DFT results

Q: What does TPSS give for TaVNb2O10 (Pm) (remark: doubtful: it includes the strain energy of another functional's geometry)?
A: The formation energy referenced to the Pmc21 phases of TaNbO5 and VNbO5 is 3.292 meV per atom.